Simulation summary

transition state 2 of the aqueous-phase Al(NH2)2(NH3)-NHAl(NH2)2(NH3) + HF reaction (Al–N scission, cluster model of AlN) (3 further explicit waters, etchant at 1 mol/L, a path on which the metal first binds the new group; at this point: Al-N breaks) was studied in B3LYP-D4/C-PCM, where its Al-N distance (bond to the leaving group) equals 2.819 Å and its magnitude of the imaginary frequency equals 177 cm-1. Within ωB97X-D3(BJ), the transition state of the gas-phase ligand exchange Sb(N(CH3)2)3 + Al(CH3)3 → Sb(N(CH3)2)2(CH3) + Al(N(CH3)2)(CH3)2 (singlet path) is found to have a Al-N distance (forming bond) of 1.92 Å and a Al-N Mayer bond order (forming bond) of 0.61.